At the r²SCAN molecular dynamics level, one impact of a neutral 50 eV Ar atom on reconstructed variant of F-bearing amorphous SiO2 (incident at 30° from the normal, on a line that passes 1.24 Å from O 2.6 Å below the top and 1.90 Å from Si 4.0 Å below the top, slab at 0 K, depths below the host's highest atom, negative above it) (remark: the slab is thin for this impact; one trajectory, not a mean; a learned potential made the glass) shows a depth of the projectile (at 0.8 fs) of -1.71 Å, a depth of the projectile (at 5 fs) of -1.15 Å, a depth of the projectile (at 9.2 fs) of -0.58 Å, a depth of the projectile (at 13.4 fs) of -0.02 Å, a depth of the projectile (at 17.6 fs) of 0.53 Å and a depth of the projectile (at 21.9 fs) of 1.09 Å.